Calculated properties

gaseous Al(EtCp) (name: (ethylcyclopentadienyl)aluminium) was studied in binary-encounter-Bethe (BEB) theory on Hartree-Fock orbitals with an ωB97M-V threshold (remark: not checked against measurements), where its total electron ionization cross section at 50 eV equals 18.6 Å², its total electron ionization cross section at 70 eV equals 19.2 Å², its total electron ionization cross section at 100 eV equals 18.3 Å², its total electron ionization cross section at 200 eV equals 14.1 Å², its total electron ionization cross section at 500 eV equals 8.14 Å² and its total electron ionization cross section at 1000 eV equals 4.90 Å².
A full inhibitor layer of 1-hexyne (bound by BuCCH + H* → C6H11*) on amorphous SiO2 with 4.1 OH per nm² (1.45 nm² cell, 3.4 molecules per nm²) was studied in HSE06-D3(BJ)//r²SCAN+rVV10 (remark: r2SCAN+rVV10 missed its lab check on layers' densities and losses; one patch of a glass that a learned potential made; the slab has a lower form; this layer may not form), where its average ΔE of reaction per molecule equals -1.76 eV and its reaction energy for re-adsorption of the most weakly bound molecule equals -1.60 eV.
Within BEEF-vdW on rescaled rev-vdW-DF2 geometries, stepped Mo(321) with one Mo atom at a depth of 0.7 Å replaced by Ti (remark: the same calculation in rev-vdW-DF2 missed its lab check on pure metals) is found to have a formation energy of substitutional Ti on the Mo site (referenced to the elemental solids) of -0.92 eV and an impurity segregation energy, E(this site) − E(same site type 4.0 Å deep) of -0.11 eV.
H_i in a-InGaZnO₄ (realization no. 5 of the 168-atom cell, electron chemical potential at the CBM, atomic reference ½H₂) was studied in DD-PBE0 (remark: a learned potential made the glass; the activation energy is too high, to judge by measurements), where its formation energy of the most stable site plus percolation barrier for migration, charge +1 equals 0.75 eV.
Within r²SCAN-D4//ωB97X-D3(BJ), NH₂⁻ formation from gaseous Nb(NH₂)₅ by electron-induced ion-pair dissociation, leaving Nb(NH₂)₄⁺ (remark: not checked against measurements) is found to have a thermochemical threshold at 0 K of 7.71 eV.
the gas-phase ion-pair formation e⁻ + Hf(MeCp)Me(OMe) → HfMe(OMe)⁺ + MeCp⁻ + e⁻ was studied in r²SCAN-D4//ωB97X-D3(BJ) (remark: not checked against measurements), where its thermochemical threshold at 0 K equals 8.90 eV.
the gas-phase reaction Mo(SiH3)F5 → MoF5 + SiH3 was studied in r²SCAN-D4//PBE0-D3(BJ) (remark: not checked against measurements), where its BDE_298 equals 105.8 kJ/mol.
C in an interstitial position (Cᵢ) in B-tantalum(V) oxide was studied in DFT-HSE06 (remark: a lower state may be missing; a further charge may be stable; this method missed its lab check), where its max. stable charge state q equals 4 e and its lower limit of the stable charge states equals -2 e.
Within rev-vdW-DF2, CH₃C(C)CH on the Si-terminated (110) surface of Mo₃Si is found to have a net charge of the adsorbed species by Bader analysis of -1.96 e, a ΔWF on adsorption, 1.35 nm² per adsorbate of -0.27 eV and a highest unscaled harmonic adsorbate frequency ω_max of 3043 cm⁻¹.
Within ωB97M-V/SMD//B3LYP-D4, the aqueous cleavage of the Si-O bond of SiF3-OSO2OH (a cluster model of SiO2 in sulfuric acid) by water (in neat water with 3 additional explicit waters, associative route) (remark: this method missed its lab check) is found to have a product complex (PC) electronic energy relative to infinitely separated reactants of -126.2 kJ/mol.
electron attachment to an isolated IrO(OH) molecule with dissociation into neutral IrO and the OH⁻ anion was studied in ωB97M-V//ωB97X-D3(BJ) (remark: not checked against measurements; a ground state's spin is unsure), where its thermochemical threshold at 0 K equals 2.67 eV.
An O atom (bonded to 1 In and 3 Ga; 2.78 Å from the defect) at an O vacancy (charge 0; the missing O was bonded to 1 In and 2 Ga; nearest metals In at 1.5 Å, Ga at 1.8 Å, Ga at 2.5 Å, Ga at 3.4 Å and Ga at 3.7 Å) in amorphous In-Ga-O with In:Ga = 1:5 was studied in HSE06 on r²SCAN geometries (remark: such values missed their lab check; a learned potential made the glass; the sign means little, as η is near 1), where its C_Q (e²qQ/h) of ¹⁷O equals 3.19 MHz.
Within LAK + Landauer transport, the Σ51 (772)[1-10] symmetric tilt grain boundary in bcc Nb (remark: the same calculation in r2SCAN missed its lab check) is found to have an area-specific resistance of 0.645 fΩ m², a mean electron reflection probability of 54.3 % and a Landauer conductance per unit area of 0.8422 ×10¹⁵ S/m².
The band of the Si-H stretch of SiH3 bonded to C (the lower in wavenumber of 2 such; 2 modes per cell) at the reacting site after the step SiH4(g) → SiH3* + H* (at the two atoms of one dimer (bare Si and bare C)) on clean Si(001)-(2×1) surface (simulation cell of 2.4 nm²) was studied in r²SCAN+rVV10 (remark: not checked against measurements; this method's intensities are noisy on Si and Ge, and weak ones by twofold or more; the structure has an imaginary mode, so may not be a minimum; the product may have lower forms), where its per-cell infrared absorption intensity for light polarized normal to the surface equals 0.3 km/mol.
A surface N atom (bonded to H and 2 Si; 1.9 Å below the surface's top heavy atom; one of 9 alike) of β-Si3N4(0001) with 6.0 Cl and 6.0 NH per nm² was studied in HSE06 ΔSCF on r²SCAN+rVV10 geometries (remark: its lab check passed, but had no case like this), where its vacuum-referenced N 1s core-level binding energy calibrated against one experimental peak equals 403.15 eV and its EB(N 1s) − EB(substrate N 1s) equals 0.43 eV.
Within r²SCAN on r²SCAN+rVV10 geometries, a surface O atom (bonded to H and 2 Zr; donating an H bond to O; 0.7 Å below the surface's top heavy atom; one of 4 alike) of monoclinic ZrO₂(001) hydroxylated to 7.5 bridged OH groups/nm² is found to have a ground-state Bader charge of O of -1.35 e and a net Bader charge of the core-ionized oxygen atom, core-hole charge included of -0.83 e.
An H atom (neighbours Ga at 1.62 Å (which has 3 O), In at 2.01 Å (4 O); nearest O at 2.51 and 2.69 Å) at an O vacancy holding one H (charge 0; as H on metal; the missing O was bonded to 1 In, 1 Ga and 1 Zn; nearest metals Ga at 1.8 Å, In at 2.1 Å, Zn at 2.5 Å, Ga at 2.9 Å and Zn at 3.1 Å) in a-In–Ga–Zn–O with cation ratio In:Ga:Zn = 1:2:1 was studied in LAK on r²SCAN geometries (remark: not checked against measurements; a learned potential made the glass; it may ionize in a larger cell; this form is never the stable one in HSE06), where its ¹H a_iso equals 41.7 MHz, its A_min(¹H) (hyperfine principal value of smallest magnitude) equals 36.4 MHz, its second-strongest principal hyperfine coupling to the hydrogen-1 nucleus equals 36.7 MHz and its largest-magnitude principal value of the ¹H hyperfine tensor equals 52.1 MHz.
the reaction Co(NO)* → Co* + NO* on Co/Si-terminated CoSi(100) precovered with 15.4 Si per nm² (A = 1.17 nm²) was studied in rev-vdW-DF2 (remark: this method missed its lab check on clean surfaces' barriers; the surface itself rearranges; the program warned about an electronic state; the layer rearranges into a higher form than its reference, and a lower one may exist), where its activation barrier relative to the adsorbed reactant equals 0.84 eV and its transition-state energy relative to that on the clean surface, both referenced to the gas phase equals -1.00 eV.
An O atom (bonded to 3 Ga; 3.79 Å from the defect) at interstitial H (charge +1; as a hydroxyl; nearest metals Zn at 2.5 Å, Zn at 2.5 Å, Zn at 2.7 Å, Zn at 2.9 Å and Zn at 3.2 Å) in amorphous Ga-Zn-O with Ga:Zn = 1:2 was studied in DFT-r2SCAN (remark: such values missed their lab check; a learned potential made the glass; includes a lasting rearrangement of the glass), where its C_Q (e²qQ/h) of ¹⁷O equals 4.71 MHz and its η (EFG) equals 0.50.
Within HSE06 on r²SCAN geometries, an O atom (neighbours In at 2.10 Å (which has 7 O), In at 2.10 Å (5 O), In at 2.17 Å (4 O), In at 2.28 Å (7 O); 2.95 Å from the defect) at an O vacancy (charge +1; the missing O was bonded to 3 In and 1 Ga; nearest metals Ga at 2.1 Å, In at 2.1 Å, In at 2.3 Å, In at 2.5 Å and Ga at 3.3 Å) in amorphous In-Ga-O with In:Ga = 1:1 (remark: not checked against measurements; a learned potential made the glass; this form is never the stable one in HSE06) is found to have an isotropic component of the ¹⁷O hyperfine tensor of -72.5 MHz, a principal value of A(¹⁷O) with the smallest magnitude of -61.1 MHz, a ¹⁷O HFC tensor principal value of intermediate magnitude of -61.7 MHz and a ¹⁷O hyperfine tensor eigenvalue of greatest magnitude of -94.7 MHz.
A missing Ga atom next to an In dopant on a Ga site (v_{Ga}–In_{Ga}) in monoclinic gallia (lowest formation energy configuration for each q) was studied in DFT-HSE06 (remark: the supercell may bias an open shell's anisotropy; not checked against measurements), where its algebraically smallest eigenvalue of Pij, the elastic dipole tensor, in the -1 charge state with EF at the valence-band edge (positive if the crystal expands) equals 0.2 eV, its intermediate principal value of the elastic dipole tensor (positive = expansive) for charge state -1, Fermi level at the VBM equals 6.6 eV and its largest principal elastic dipole component, q = -1, Fermi level referenced to and set at the VBM (positive sign for lattice dilation) equals 14.3 eV.
the gas-phase reaction Ta(OMe)5 + H2O → Ta(OH)(OMe)4 + MeOH was studied in PBE0-D3(BJ) (remark: not checked against measurements; the saddle lies below the separated products; the reactants first form a complex; the barrier from the reactants' complex may be much higher), where its ΔH‡ (298 K), one step, relative to separated reactants equals -22.1 kJ/mol and its entropy of the transition state relative to the separated reactants at 298 K and 1 bar, single step equals -166 J/(mol K).
the gas-phase dissociative ionization e⁻ + GeCl3(OMe) → GeCl2(OMe) + Cl⁺ + 2 e⁻ was studied in B2GP-PLYP-D3(BJ)//ωB97X-D3(BJ) (remark: not checked against measurements), where its thermochemical threshold at 0 K equals 16.75 eV.
the gas-phase reaction Sr(NEtMe)2 → Sr(NEtMe) + NEtMe was studied in PBE0-D3(BJ) (remark: not checked against measurements), where its BDE_298 equals 243.7 kJ/mol and its ΔS of reaction at T = 298 K and p = 1 bar equals 192 J/(mol K).
Within LC-ωPBE-D3(BJ)/SMD//B3LYP-D4, the aqueous oxidation of the Si-Si bond of SiH2(OH)-SiH2BH3⁻ (a cluster model of boron-doped silicon) by peracetic acid (3 additional explicit water molecules, 1 M etchant, stepwise oxidation) (remark: this method missed its lab check; the change with temperature is unreliable) is found to have a log10 of the reaction rate per bond in 1/s from the Eyring equation at 80 °C with 1 M etchant of -5.0.
The bound He–vacancy pair, with the vacancy on the Al site, in RuAl (ruthenium monoaluminide) (Pm3̄m) (He with 7 Al and 7 Ru neighbors, one Ru leaving its site to form the antisite Ru_Al) was studied in DFT-r2SCAN (remark: rough, from a coarse k-mesh), where its V_rel equals 2.4 Å³.
A Cl atom (in BCl2; bonded to B, and to Ir of the surface) of reacted BCl3 (split into BCl2 (on Ir) and Cl (on Ir)) on clean Ir(111) surface (0.98 nm⁻² coverage) was studied in r²SCAN+rVV10 (remark: other products may be lower), where its Cl-B bond distance equals 1.87 Å, its chlorine–iridium bond distance to the surface equals 2.51 Å and its Δz above the uppermost heavy atom of the adsorbate-free surface equals 2.5 Å.
Within DFT-r2SCAN, C-for-O substitution in the Ti₃AlC(001)/a-HfO₂/Ti₃AlC(001) stack (outermost electrode layer at interface 1, site coordinated by 1 Al + 2 Hf, 7.2×10¹³ cm⁻²) (remark: one site in one model; the defect moves or rebonds away from this site; includes a wider rearrangement of the stack; far spins add noise; not checked against measurements) is found to have an E^f(EF = EF,electrode) with atomic chemical potentials μ from graphite and molecular O₂ of 4.71 eV.
the gas-phase reaction SiI(CH3)3 → SiI(CH3)2 + CH3 was studied in optB88-vdW//PBE0-D3(BJ) (remark: not checked against measurements), where its enthalpy of reaction at 298 K equals 356.9 kJ/mol.
Within RPBE//r²SCAN+rVV10, initially bare NiSi(010), in the setting Pnma, whose b is the shortest axis, after adsorbing 7.1 Cl per nm² (1.13 nm² cell) (remark: a rebuilt layer, which a real surface needn't reach; the starting surface has a lower form) is found to have a work function Φ of 5.22 eV and a work function change relative to the unmodified surface of 0.67 eV.
Within DFT-r2SCAN, an ordered alloy with Sb substituting for 1 of 8 As atoms in GaAs (gallium(III) arsenide) (F4̄3m) (cell formula Ga₈As₇Sb, SG F4̄3m, charge 0, shear plane (111), shear direction [112̄], other σij = 0) is found to have a deformation energy (42% strain in shear) of 276.2 meV/atom and a deformation energy (45.5% strain in shear) of 302.9 meV/atom.
Lithium on an osmium site at an I2-type (0001) stacking fault in Os (osmium) (P6₃/mmc) was studied in RPBE on r²SCAN geometries (remark: not checked against measurements; the reference site may not be converged), where its E_seg at the site nearest the fault plane, negative for binding equals -0.397 eV.